crystal  system  method  remark  result
free-standing (001) slab of tetragonal (P42/nmc) HfO2 with 6 cation layers  Miller indices referred to a 3.6 × 3.6 × 5.2 Å cell, 1 H2O adsorbed per 25 Å² surface cell on each side  r²SCAN+rVV10  this method missed its lab check; the film left that phase as it relaxed, and what it became depends on the search  energy change from the bare film (per H2O taken up, negative if favorable) -2.372 eV
substrate-free ZrO2 film with a thickness of 6 cation layers, cut parallel to the (001) plane of the polar Pca21 crystal  polar axis along c, under -3% biaxial strain, 1 OH⁻ adsorbed on the positive surface and 1 H⁺ on the negative surface per 25 Å² cell  LDA on r²SCAN+rVV10 geometries  not checked against measurements; rough, as the bare film leaves this phase  energy change from the bare film (per pair of charges put on the faces, taking up H2O, negative if favorable) -1.180 eV
substrate-free Hf0.5Zr0.5O2 film with a thickness of 6 cation layers, cut parallel to the (001) plane of the polar Pca21 crystal  each surface takes up 1 HF per 26 Å² cell, polar direction c, Hf and Zr ordered in alternate layers, face polarities refer to the film as cut  LDA on r²SCAN+rVV10 geometries  not checked against measurements; the film left that phase as it relaxed, and what it became depends on the search; rough, as the bare film leaves this phase  energy change from the bare film (per HF taken up, negative if favorable) -2.581 eV
isolated ZnO(0001) slab of 3 cation planes built from the P6_3mc wurtzite phase  2×2 lateral cell of 36 Å², positive face decorated with OH⁻ and negative face with H⁺, 2 per face per cell  r²SCAN on r²SCAN+rVV10 geometries  not checked against measurements; rough, as the bare film leaves this phase  energy change from the bare film (per pair of charges put on the faces, taking up H2O, negative if favorable) -1.220 eV